| crystal | space group | theory | result |
|---|---|---|---|
| Ag2CuSn | P4/mmm | PBEsol | density of states within about 0.2 eV of the Fermi energy 0.294 states/eV per atom; average band velocity magnitude at EF 11.17 10⁵ m/s; GH 29.13 GPa; VRH Young's modulus 80.24 GPa; elastic stiffness constant C11 136.5 GPa; elastic stiffness constant C12 105.2 GPa |
| Mo3S5Te | P3m1 | TM | density of states within about 0.2 eV of the Fermi energy 0.371 states/eV per atom |
| SrPtH4 | Immm | HISS | bulk elastic modulus 42 GPa |
| MgCoO2 | Pmmm | rigid-ion Morse (force field) | bulk elastic modulus 163 GPa |